Simulation summary

Within r2SCAN, tetragonal Cu4MgSr2Ge3 (No. 115) is found to have a R(450 nm) of 40 %, a R(550 nm) of 49 %, a R(633 nm) of 59 % and a R(650 nm) of 60 %. monoclinic AlZnBaF7 (No. 14) was studied in r2SCAN, where its CBM effective mass equals 0.59 m_e. orthorhombic Cu2BS3 (No. 36) was studied in r2SCAN, where its Drude plasma frequency equals 2.53 eV, its rms Fermi velocity ⟨v_F²⟩^(1/2) equals 2.35 ×10⁵ m/s, its ρ0λ product equals 19.3 ×10⁻¹⁶ Ω m², its smallest intraband plasma frequency equals 2.19 eV, its maximum Drude plasma frequency equals 2.73 eV and its figure of merit ρλ along the optimal transport axis equals 16.8 ×10⁻¹⁶ Ω m². Within r2SCAN, rhombohedral ZrAs (zirconium monoarsenide) (No. 160) is found to have a ρλ figure of merit along the worst transport axis of 85.5 ×10⁻¹⁶ Ω m².